First-principles data

Task: estimate the r2SCAN result for VMnIn (I4mm) (remark: without LO-TO splitting).
Answer: ω_max(Γ) 345 cm^-1

Task: estimate the r2SCAN result for GaB2NSb2 (P3m1).
Answer: average DOS within approximately ±0.2 eV of the Fermi level 0.075 states/eV per atom